Simulation summary

| compound | symmetry | method | remark | result |
|---|---|---|---|---|
| CoSeS | Pmn21 | r2SCAN | metallic, and in good metals electrons carry most of the heat | bulk over shear modulus 1.93; longitudinal sound speed 5.57 km/s; transverse sound speed 3.08 km/s; mean sound speed 3.43 km/s; Debye temperature 407 K; minimum lattice thermal conductivity 1.0 W/(m K) |
| rhombohedral BaGa | R-3m | r2SCAN+rVV10 | - | electrons per atom (filled shells, Ba 5p) 6.0; band centre from the Fermi level (filled shells, Ba 5p) -14.22 eV; electrons per atom (filled shells, Ga 4s) 1.2; band centre from the Fermi level (filled shells, Ga 4s) -6.32 eV; electrons per atom (filled shells, Ga 4p) 2.8; band centre from the Fermi level (filled shells, Ga 4p) -2.12 eV |
| K3V3O8 | P-3m1 | r2SCAN+U | - | largest spin moment within a sphere 1.48 μB |
| cubic Y4AuGa12 | Im-3m | r2SCAN | - | absorption of a small sphere in water (400 to 700 nm) 11 μm²/μm³; absorption of a small sphere in water (700 to 1350 nm) 3.3 μm²/μm³ |
| rhombohedral NpTeO6 | R-3 | HSE06 | - | calculated band gap 2.72 eV |
| monoclinic Cs2Rb3TlI6 | C2/m | r2SCAN+rVV10 | - | formation energy -1.55 eV/atom |
| orthorhombic Rh2Ir | Immm | r2SCAN | - | mean Bader basin volume (Rh) 13.3 Å³; mean Bader basin volume (Ir) 15.0 Å³ |
| orthorhombic Y5Au2Te2 | Cmce | r2SCAN+rVV10 | - | states at Fermi level with spin-orbit coupling 0.70 per eV per atom |
| cubic IrAsSe | P213 | HSE06 | - | calculated band gap 2.12 eV |
| K3LiCd2F9 | P-3m1 | r2SCAN | - | net magnetic moment 0.07 μB/atom |
| tetragonal HfFe4P2 | P42/mnm | r2SCAN | - | states at the Fermi level per eV per atom of its element (Hf 5d) 0.35; states at the Fermi level per eV per atom of its element (Fe 3d) 0.74; states at the Fermi level per eV per atom of its element (P 3p) 0.15 |
| trigonal Tm2O2Se | P-3m1 | r2SCAN | - | mean electron effective mass 0.61 m_e |
| trigonal Cs3KCo2Br8 | P-3m1 | r2SCAN+U+rVV10 | - | formation energy -1.45 eV/atom |
| MoGeSi | P4/nmm | r2SCAN | - | resistivity times mean free path along worst axis 47.4 ×10⁻¹⁶ Ω m² |
| triclinic TlPbMnCl6 | P1 | r2SCAN+U+rVV10 | - | mean Bader charge (Tl) 0.79 e; mean Bader charge (Pb) 1.35 e; mean Bader charge (Mn) 1.60 e; mean Bader charge (Cl) -0.62 e |
| CaTi2Rh3 | P4/mmm | r2SCAN | - | elastic constant (C11) 232 GPa; elastic constant (C12) 78.5 GPa; elastic constant (C13) 89.2 GPa; elastic constant (C33) 206 GPa; elastic constant (C44) 41.9 GPa; elastic constant (C66) 50.7 GPa |